Calculated properties

| compound | case | method | remark | transition-state energy relative to that on the clean surface, both referenced to the gas phase [eV] |
|---|---|---|---|---|
| dissociation of adsorbed HCOOH into adsorbed CHOH and O on Rh(211) with 1.7 preadsorbed Cp ligands per nm² | 1.78 nm² of surface per periodic cell | r2SCAN+rVV10//rev-vdW-DF2 | the same calculation in rev-vdW-DF2 missed its lab check on clean surfaces' barriers; the barrier may be too high, as the path starts above the reactants' lowest state; the search may have missed a lower arrangement of the layer; the slab's lower magnetic state isn't used; the clean surface's cell may differ in width | 0.14 |
| the reaction SiH2Cl2* → SiH2Cl* + Cl* on Ni-terminated δ-Ni2Si(100) (axes b < a < c) precovered with 13.4 Si per nm² | 1.05 nm² cell | rev-vdW-DF2 | this method missed its lab check on clean surfaces' barriers; the surface itself rearranges; it binds differently on the clean surface | 1.24 |
| reaction Ir(hfac)(CO)2* → Ir(hfac)(CO)* + CO* on Ir(111) precovered with 4.3 C2H5 per nm² | 1.61 nm² cell, hfac: hexafluoroacetylacetonate | RPBE//rev-vdW-DF2 | - | 1.49 |
| the reaction Ru(PhEt)(chd)* + O* → Ru(chd)* + cyclo[C(CH2CH3)(O)CHCHCHCHCH]* on Ru(0001) precovered with 5.0 O per nm² | 1.59 nm² cell, PhEt: ethylbenzene, chd: 1,3-cyclohexadiene | r2SCAN+rVV10//rev-vdW-DF2 | the same calculation in rev-vdW-DF2 missed its lab check on clean surfaces' barriers; the clean surface's value is doubtful; only an estimate, as no saddle converged; the clean surface's cell may differ in width | 0.97 |
| bond scission in Si3H8* to give SiH3SiH2* and SiH3* on Si-terminated NbSi2(10-12) with a pre-existing Cl adlayer of 9.1 atoms per nm² | 1.53 nm² of surface per periodic cell | r2SCAN+rVV10//rev-vdW-DF2 | the same calculation in rev-vdW-DF2 missed its lab check on clean surfaces' barriers; the layer has a lower arrangement that the search missed; the surface itself rearranges; the layer rearranges into a higher form than its reference, and a lower one may exist; the search may have missed a lower arrangement of the layer; may include a further rebuilding of the surface; getting through the layer probably has a higher barrier; only an estimate, as no saddle converged; it binds differently on the clean surface; the clean surface's value is doubtful | 2.82 |
| elementary step CNH* → CN* + H* on the Si-precovered (15.3 per nm²) Si-terminated IrSi(011) surface, axes b < a < c | 1.57 nm² of surface per periodic cell | rev-vdW-DF2 | this method missed its lab check on clean surfaces' barriers; the barrier may be far too high, as the path may not begin at the reactant's lowest pose; the layer is metastable | -0.04 |
| surface reaction WOF4_ad → WOF3_ad + F_ad on Si-terminated WSi2(112) (tetragonal phase) in the presence of 5.6 coadsorbed I per nm² | 1.24 nm² of surface per periodic cell | RPBE//rev-vdW-DF2 | the layer has a lower arrangement that the search missed; the surface itself rearranges; the layer rearranges into a higher form than its reference, and a lower one may exist; may include a further rebuilding of the surface; it binds differently on the clean surface; the clean surface's value is doubtful | 1.53 |
| the reaction MoCpN(CO)* → MoCpN* + CO* on Mo(110) precovered with 10.7 O per nm² | 1.12 nm² cell | rev-vdW-DF2 | this method missed its lab check on clean surfaces' barriers; the layer has a lower arrangement that the search missed; the barrier may be far too high, as the path may not begin at the reactant's lowest pose; the layer rearranges into a higher form than its reference, and a lower one may exist; the clean surface was searched harder than the layer; it binds differently on the clean surface | 2.00 |
| the reaction TaI5* → TaI4* + I* on Si-terminated TaSi2(10-12) precovered with 6.5 CH3 per nm² | 1.53 nm² cell | r2SCAN+rVV10//rev-vdW-DF2 | the same calculation in rev-vdW-DF2 missed its lab check on clean surfaces' barriers; the surface itself rearranges; the clean surface was searched harder than the layer; it binds differently on the clean surface; the clean surface's value is doubtful | 1.81 |
| Br loss from SiBr4* to give SiBr3* and Br* on the Si-terminated (110) facet of Mo3Si already carrying 11.8 Si adatoms per nm² | 1.35 nm² of surface per periodic cell | optB88-vdW//rev-vdW-DF2 | the same calculation in rev-vdW-DF2 missed its lab check on clean surfaces' barriers; the saddle is mainly another motion than the bond's breaking; it binds differently on the clean surface; the clean surface's value is doubtful | 0.35 |
| surface step TiCl4* + H* → TiCl3* + HCl* on the Si-terminated (111) surface of C54 TiSi2 with 17.6 pre-adsorbed H per nm² | 1.36 nm² of surface per periodic cell | optB88-vdW//rev-vdW-DF2 | the same calculation in rev-vdW-DF2 missed its lab check on clean surfaces' barriers; the layer has a lower arrangement that the search missed; the barrier may be too high, as the path starts above the reactants' lowest state; the surface itself rearranges; the layer rearranges into a higher form than its reference, and a lower one may exist; the search may have missed a lower arrangement of the layer; may include a further rebuilding of the surface; it binds differently on the clean surface | 1.01 |
| reaction Si2H6* → 2 SiH3* on Si-terminated PtSi(011) (axes b < a < c) precovered with 17.7 Pt per nm² | 1.58 nm² of surface per periodic cell | RPBE//rev-vdW-DF2 | only an estimate, as no saddle converged; a reactant or product has no intact minimum; it binds differently on the clean surface | -0.19 |
| SiHCl3* → SiHCl2* + Cl* on Ni/Si-terminated NiSi(111) with 1.3 iPr-amd per nm² | 1.54 nm² cell, iPr-amd: N,N'-diisopropylacetamidinate | RPBE//rev-vdW-DF2 | a lower path, on which other bonds change too, may exist; the clean surface was searched harder than the layer; the clean surface's cell may differ in width | 1.11 |
| reaction AlH(CH3)2* → AlH(CH3)* + CH3* on Al-terminated Al3Ta(110) whose surface already holds 3.6 N(CH3)2 per nm² | 1.4 nm² of surface per periodic cell | RPBE//rev-vdW-DF2 | the layer rearranges into a higher form than its reference, and a lower one may exist; only an estimate, as no saddle converged | 0.89 |
| the reaction Co(iPr-amd)2* → Co(CH3CH(CH3)NC(CH3)NC(CH3)CH3)(iPr-amd)* + H* on Co/Si-terminated CoSi(100) precovered with 14.1 Si per nm² | 1.56 nm² cell, iPr-amd: N,N'-diisopropylacetamidinate | optB88-vdW//rev-vdW-DF2 | the same calculation in rev-vdW-DF2 missed its lab check on clean surfaces' barriers; the surface itself rearranges; DFT didn't follow the whole path; it binds differently on the clean surface | 2.33 |
| the reaction SiH3N(CH3)2* → SiH2N(CH3)2* + H* on Ru/Si-terminated CsCl-type RuSi(110) precovered with 12.3 F per nm² | 0.97 nm² cell | optB88-vdW//rev-vdW-DF2 | the same calculation in rev-vdW-DF2 missed its lab check on clean surfaces' barriers; the layer has a lower arrangement that the search missed; the surface itself rearranges; counts from the reactant's rearranged layer; may include a further rebuilding of the surface | 0.92 |
| reaction Ru(acac)3* → Ru(CH3C(O)CC(CH3)O)(acac)2* + H* on Al-terminated RuAl(100) precovered with 11.2 H per nm² | 1.61 nm² cell, acac: acetylacetonate | optB88-vdW//rev-vdW-DF2 | the same calculation in rev-vdW-DF2 missed its lab check on clean surfaces' barriers; the barrier may be far too high, as the path may not begin at the reactant's lowest pose; it binds differently on the clean surface | -1.11 |
| reaction Co(iPr-dad)2* → Co(iPr-dad)* + iPr-dad* on Si-terminated CoSi2(111) precovered with 16.1 Si per nm² | 1.49 nm² cell, iPr-dad: 1,4-diisopropyl-1,4-diazabutadiene | RPBE//rev-vdW-DF2 | the surface itself rearranges; only an estimate, as no saddle converged; it binds differently on the clean surface | 1.48 |